amorphous InGaZnO4 (cooled at 270 K/ps), O atom (bonded to 1 In and 2 Ga; 2.93 Å from the defect) at an O vacancy holding one H (charge -1; as H on metal; the missing O was bonded to 2 In and 1 Ga; nearest metals Ga at 1.6 Å, In at 2.1 Å, In at 2.7 Å, Ga at 3.5 Å and Ga at 3.6 Å) | r2SCAN (remark: not checked against measurements; a learned potential made the glass; it may ionize in a larger cell; metals trap two of the electrons, and in HSE06 such forms are almost never as stable as charge +1; without the cell's charged background, about 0.2 eV higher per unit of positive charge; with the core hole its sign may differ) | initial-state O 1s binding-energy shift (relative to its element's mean in the defect-free film): 0.02 eV | initial-state O 1s binding-energy shift (relative to the same atom without the defect): -0.11 eV